We ran r²SCAN on Cu8GaGe2 in Immm and found that its 4s orbital population per Ge atom (occupied states) is 1.6, its germanium 4s band centre (filled states only, Fermi level at zero) is -9.44 eV, its 4p orbital population per Ge atom (occupied states) is 3.5 and its germanium 4p band centre (filled states only, Fermi level at zero) is -4.16 eV. We ran r²SCAN on NaGdFeH6 in F-43m and found that its 5d orbital population per Gd atom (occupied states) is 1.9, its band center ε_5d − E_VBM of occupied Gd states is -3.00 eV, its 4f orbital population per Gd atom (occupied states) is 7.1, its band center ε_4f − E_VBM of occupied Gd states is -4.33 eV, its 3d orbital population per Fe atom (occupied states) is 7.1 and its band center ε_3d − E_VBM of occupied Fe states is -0.67 eV. We ran r²SCAN on Sr2Ag4InGa3 in P-4m2 and found that its 4s orbital population per Ga atom (occupied states) is 1.5, its gallium 4s band centre (filled states only, Fermi level at zero) is -6.19 eV, its 4p orbital population per Ga atom (occupied states) is 2.6 and its gallium 4p band centre (filled states only, Fermi level at zero) is -2.27 eV. When Ca3CeNp2N6 in C2/m is calculated with r²SCAN, the 5f orbital population per Np atom (occupied states) is 3.8, the band center ε_5f − E_VBM of occupied Np states is -0.96 eV, the 2p orbital population per N atom (occupied states) is 4.2 and the band center ε_2p − E_VBM of occupied N states is -2.58 eV. When CaCu3Cr2Sb2O12 in Pn-3 is calculated with r2SCAN+U, the 5p orbital population per Sb atom (occupied states) is 1.1, the band center ε_5p − E_VBM of occupied Sb states is -5.90 eV, the 2p orbital population per O atom (occupied states) is 5.1 and the band center ε_2p − E_VBM of occupied O states is -3.60 eV. We ran r²SCAN on Y6Zn5Ga in Cmmm and found that its 4d orbital population per Y atom (occupied states) is 2.4, its yttrium 4d band centre (filled states only, Fermi level at zero) is -1.78 eV, its 3d orbital population per Zn atom (occupied states) is 9.9, its zinc 3d band centre (filled states only, Fermi level at zero) is -7.20 eV, its 4s orbital population per Ga atom (occupied states) is 1.2 and its gallium 4s band centre (filled states only, Fermi level at zero) is -6.31 eV. We ran r²SCAN on RbTa(AsO4)2 in C2/m and found that its 4p orbital population per As atom (occupied states) is 1.2, its band center ε_4p − E_VBM of occupied As states is -4.54 eV, its 2p orbital population per O atom (occupied states) is 4.9 and its band center ε_2p − E_VBM of occupied O states is -2.32 eV. When MnTaTe4 in C2/m is calculated with r2SCAN+rVV10, the 5p orbital population per Te atom (occupied states) is 4.4 and the tellurium 5p band centre (filled states only, Fermi level at zero) is -2.97 eV.